Formula  Symmetry  System  Theory  Result
distrontium ruthenate  I4/mmm  at 15 GPa  revTPSS  density of states N(E) averaged over approximately EF ± 0.2 eV 0.433 states/eV per atom
Cs4WO5  I4  -  HSE06  E_f -1.9 eV atom⁻¹